r2SCAN+rVV10 predicts that Sn₃Sb₂Se₆ (P3̄1m, no. 162) has a mean density of states in a window of roughly ±0.4 eV centred on E_F of 0.156 states/eV per atom. r2SCAN+SOC predicts that Sn₅GeSi₃C₃ (Cm, no. 8) (-1% (010) biaxial strain) has a mean density of states in a window of roughly ±0.4 eV centred on E_F of 0.083 states/eV per atom. vdW-DF-cx gives Ba₂Br₅ (Ibam, no. 72) (-0.75% (001) biaxial strain) a mean density of states in a window of roughly ±0.4 eV centred on E_F of 0.229 states/eV per atom. r²SCAN predicts that Pb₂PtSeS₂ (C2/c, no. 15) has a mean density of states in a window of roughly ±0.4 eV centred on E_F of 0.307 states/eV per atom. LDA gives Sn₅GeSi₂C₂ (Cm, no. 8) a mean density of states in a window of roughly ±0.4 eV centred on E_F of 0.074 states/eV per atom and a formation energy referenced to the Imm2 phases of Sn₅GeSi₄ and Sn₅GeC₄ of 67.60 meV per atom. GGA-PBEsol gives MgMoSe₄ (P2/c, no. 13) a mean density of states in a window of roughly ±0.4 eV centred on E_F of 0.468 states/eV per atom. AM05 predicts that YMn₂Al₂C (P4/mmm, no. 123) has a mean density of states in a window of roughly ±0.4 eV centred on E_F of 0.565 states/eV per atom, a DOS spin polarization near E_F of -13.49 % and a largest atomic spin magnetic moment of 1.003 μ_B. GGA-PBEsol predicts that zinc-blende InBi has a mean density of states in a window of roughly ±0.4 eV centred on E_F of 0.130 states/eV per atom and a max. Γ phonon freq. (computed cell) of 141.0 cm-1. GGA-PBEsol predicts that AgNi₃AuSn (R3m, no. 160) has a mean density of states in a window of roughly ±0.4 eV centred on E_F of 1.116 states/eV per atom and a max. Γ phonon freq. (computed cell) of 319.8 cm-1. MS0 predicts that NbWRu₆Si₄ (I4/mmm, no. 139) has a mean density of states in a window of roughly ±0.4 eV centred on E_F of 0.446 states/eV per atom and a formation energy referenced to the P4/mmm phases of WRu₃Si₂ and NbRu₃Si₂ of -2.513 meV per atom. r²SCAN gives Sc2ZrTiCu8 (I4/mmm) (on the lattice of Sc2ZrTiAg8) a mean density of states in a window of roughly ±0.4 eV centred on E_F of 0.430 states/eV per atom, a DOS spin polarization near E_F of 9.90 % and a largest atomic spin magnetic moment of 0.986 μ_B. r2SCAN+SOC predicts that PtRh (R3̄m, no. 166) has a mean density of states in a window of roughly ±0.4 eV centred on E_F of 1.446 states/eV per atom. GGA-PBEsol predicts that LaAgPt₂Zn₂ (Cccm, no. 66) (remark: doubtful) has a mean density of states in a window of roughly ±0.4 eV centred on E_F of 0.433 states/eV per atom. GGA-PBEsol gives NaSe (P6₃/mmc, no. 194) (with the lattice vectors of NaS) a mean density of states in a window of roughly ±0.4 eV centred on E_F of 0.349 states/eV per atom. LDA predicts that Ti10PbSi (C2/m) has a mean density of states in a window of roughly ±0.4 eV centred on E_F of 1.328 states/eV per atom. GGA-PBEsol gives MoPb2 (I4/mcm) a mean density of states in a window of roughly ±0.4 eV centred on E_F of 0.624 states/eV per atom, a polycrystalline shear modulus in the Voigt-Reuss-Hill approximation of 64.66 GPa, a VRH-averaged elastic modulus E of 161.6 GPa, a stiffness matrix element C11 of 186.9 GPa, a stiffness matrix element C12 of 45.85 GPa and a stiffness matrix element C13 of 74.38 GPa.